Ta2N (#164), free-standing (01-11) nanofilm (thickness 0.7 nm), slab of 9 atomic layers cleaved to leave Ta 0.18 Å above the underlying N plane on each face; PBEsol on rescaled r2SCAN geometries (remark: not checked against measurements); formation energy per atom relative to the parent bulk crystal at 0 K 0.488 eV atom⁻¹; excess energy per unit nominal surface area at 0 K 2.07 J m⁻²